Simulation summary

- interstitial H near the interfaces of ZrO2 over SiO2 on Si(001), 1.0 Å from the second SiO2/ZrO2 interface, numbered 3, into amorphous ZrO2, charge +1 bonded to 1 O, charge -1 bonded to 2 Zr: TASK (remark: one site in one model; shallow levels aren't counted; its depth differs with its charge) stable charge state q for EF = EV (Si) 1 e, stable charge state with the Fermi level at the conduction band minimum of Si -1 e
- O vacancy complexed with added fluorine near the interface of a HfO2 film with its Si(001) substrate, 1.1 Å inside the amorphous HfO2 layer from interface 1, the top (001) Si face: TASK (remark: one site in one model; shallow levels aren't counted; includes a wider rearrangement of the stack) stable charge state q for EF = EV (Si) 1 e, stable charge state with the Fermi level at the conduction band minimum of Si -1 e
- substitutional P_Si near the interface of SiO2 with an Si(001) substrate, z = 2.7 Å into Si, with z = 0 at interface 1: HSE06 (remark: one site in one model; shallow levels aren't counted; includes a wider rearrangement of the stack) stable charge state q for EF = EV (Si) 1 e, stable charge state with the Fermi level at the conduction band minimum of Si 0.00 e
- Si monovacancy near the interface between Si4O5N2 and Si(001), 3.4 Å deep on the Si side of interface 1, 4 Si bonds at the site: HSE06 (remark: one site in one model; shallow levels aren't counted; a nearby site is lower; a lower state of another sort isn't counted; a broken-symmetry spin state) stable charge state q for EF = EV (Si) 1 e, stable charge state with the Fermi level at the conduction band minimum of Si -1 e